Simulation summary

[rev-vdW-DF2] HfCl4 on the bare niobium (110) surface, coverage 0.81 per nm², reacted: split into HfCl2 (on Nb) and 2 × Cl (on Nb), 2 Hf-Cl bonds opened (remark: the same calculation in r2SCAN+rVV10 missed its lab check; other products may be lower): energy of reactive adsorption from the gas phase, negative for exothermic adsorption = -3.04 eV
[harmonic transition-state theory on optB88-vdW//rev-vdW-DF2] reaction Rh(PF3)* → Rh* + PF3* on Rh(111) precovered with 3.0 PF3 per nm², supercell area of 1.01 nm² (remark: the same calculation in rev-vdW-DF2 missed its lab check on clean surfaces' barriers; the layer rearranges into a higher form than its reference, and a lower one may exist; no saddle, and the path may rise further): log10 k_fwd (s⁻¹) at 200 °C = 7.5, log10 k_fwd (s⁻¹) at 300 °C = 8.3, log10 k_fwd (s⁻¹) at 400 °C = 8.9, log₁₀(k_−1/s⁻¹), reverse step, per site with θ = 1 for each reacting adsorbate, T = 300 °C = 7.6
[PBEsol + Landauer transport] Σ73 (1 1 12)[1-10] symmetric tilt grain boundary in bcc Mo (remark: the same calculation in r2SCAN missed its lab check; may depend on the cell's size): areal resistance = 0.491 fΩ m², mean electron reflection probability = 38.5 %, areal Landauer conductance = 0.7839 ×10¹⁵ S/m²
[HSE06 on r²SCAN geometries] a-InGaZnO4 obtained at a quenching rate of 3 K ps⁻¹, O atom (bonded to 1 In, 1 Ga and 2 Zn at 1.83 to 2.63 Å), pristine, quenched model 8 (remark: such values missed their lab check; a learned potential made the glass): ¹⁷O QCC (C_Q) = -4.46 MHz